DFT results

[PET-OMat-S (machine-learned potential)] LuAu₃ [Pmmn]: volume per atom = 19 A^3/atom
[HSE12s] MgInAl [P4/nmm], (100) surface, 9.3 Å film: computed band gap Eg = 0.0 eV
[SG4] ScAgZn₂ [F4̄3m], Pd-on-Ag substitution (Pd_Ag), 1 in 8 (remark: doubtful: it includes the strain energy of another functional's geometry): energy of substitution = -0.9 eV
[DFT-r2SCAN] LiTiP₂O₇ [P2₁]: highest spin magnetic moment among all atomic sites = 0.767 μ_B
[DFT-HSE06] Ag3ZnIn3 [P63/mmc], (0001) surface, 8.9 Å film: work function Φ = 4.1 eV
[DFT-r2SCAN] orthorhombic LaYO₃, Ta-on-Y substitution (Ta_Y), 1 in 8: total spin magnetic moment of the cell = 2 μ_B
[DFT-r2SCAN] MnNi₂Zn [Fm3̄m], (110) surface, 4.0 Å film: net magnetization = 1.2 Bohr magnetons per atom
[r2SCAN+D3(BJ)-ATM] Ca4Ir2Rh2AlGa [C2]: volume per atom = 20 A^3/atom
[optB88-vdW] Mo₂Co₂Ni₃Si₈ [R3m]: DOS within ~0.4 eV of EF = 0.458 states/eV per atom
[PBEsol+DMFT] layered perovskite Sr₂RuO₄ [I4/mmm], (001) surface, 12.7 Å film: largest long-lived d-shell local moment in the paramagnetic state = 0.900 μ_B, maximum instantaneous local moment of a d shell = 1.754 μ_B, QP mass enhancement = 1.994
[WC] SrCd₂ [Imma], (110) surface, 4.3 Å film: surface energy = 0.9 J/m²
[r2SCAN+SOC] RuPt [R3̄m], (101̄1) surface, 9.3 Å film: work function Φ = 5.3 eV
[DFT-r2SCAN] stannite-type Cu₂ZnSnSe₄, Si-on-Cu substitution (Si_Cu), 25% Si: lattice constant a = 5.807 Å, lattice parameter c = 11.65 Å, ⟨d⟩ from the doped site to its 4 NNs = 2.315 Å, relative change in mean atomic volume = 6.212 %
[DFT (LDA)] TiNbWO8 [Amm2]: DOS within ~0.4 eV of EF = 0.521 states/eV per atom, highest spin magnetic moment among all atomic sites = 0.000 μ_B
[HSE12] Sr₃PtPd₈ [C2/m], neutral native Sr interstitial (Srᵢ), 36-atom cell: DOS within ~0.4 eV of EF = 0.343 states/eV per atom
[BEEF-vdW] Sr₂Zn₄AlGe₃ [P4̄m2], neutral vacancy on the Zn sublattice (V_Zn) (site 1 of 3), 30-atom cell: DOS within ~0.4 eV of EF = 0.295 states/eV per atom
[DFT-PBEsol] Hf₅VRu₄ [P4/mmm], (110) surface, 4.5 Å film (remark: not the ground state; doubtful): work function Φ = 4.1 eV
[HISS] Hf₂N₂O [P2₁/m], (010) surface, 3.4 Å film: computed band gap Eg = 3.9 eV
[DFT-PBEsol] SrCaAg [I4mm], (100) surface, 9.5 Å film: surface energy = 0.7 J/m²
[MACE-MPA-0 (machine-learned potential)] Cs2IrCl4IBr [I4mm]: incompressibility = 9 GPa
[DFT-HSE06] Sc₄Ir₃Ag [R3̄m], (112̄0) surface, 4.6 Å film (remark: doubtful): DOS within ~0.2 eV of EF = 0.461 states/eV per atom
[r2SCAN+SOC] LaCuS2 [Pnma], (100) surface, 21.5 Å film (remark: doubtful: it includes the strain energy of another functional's geometry): surface energy = 0.5 J/m²
[AM05] Ni₆Sn₇Bi [Pm]: DOS within ~0.4 eV of EF = 0.451 states/eV per atom
[DFT-PBEsol] Bi₂SO₆ [C2/c]: incompressibility = 107 GPa
[DFT-HSE06] H₃Sn₂PCO₃Cl₂ [P1̄], Si-on-P substitution (Si_P), 1 in 4 (remark: doubtful: it includes the strain energy of another functional's geometry): energy of substitution = 0.9 eV
[DFT-r2SCAN] ordered Sn₀.₇₅Si₀.₂₅O₂ [C222]: heat of formation = -2.0 eV/atom
[DFT-PBEsol] Mn3PtNi4 [Cmmm], Fe substituting for Pt, 1 in 4: DOS within ~0.4 eV of EF = 1.015 states/eV per atom, DOS spin polarization near EF = 16.72 %, total spin magnetic moment of the cell = 53.8 μ_B, highest spin magnetic moment among all atomic sites = 3.397 μ_B
[DFT-PBEsol] YCuIn [P-62m], (10-10) surface, 12.9 Å film: computed band gap Eg = 0.0 eV
[EAM (force field)] CoPt₂Cu₂ [R3̄m]: volume per atom = 13 A^3/atom
[DFT-r2SCAN] BaPd6Ge4 [P-6m2], neutral Ge vacancy (9-fold site), 33-atom cell: average outward relaxation of the first-neighbor shell around the defect = -0.025 Å, maximum atomic displacement in the host lattice = 0.042 Å
[DFT-r2SCAN] PtPd₆Ag [Fm3̄m], Cd-on-Pd substitution (Cd_Pd), 1 in 24: DOS within ~0.4 eV of EF = 1.189 states/eV per atom
[HSEsol] CoAu₂Zn₅ [I4/mmm], (100) surface, 3.9 Å film: DOS within ~0.2 eV of EF = 0.297 states/eV per atom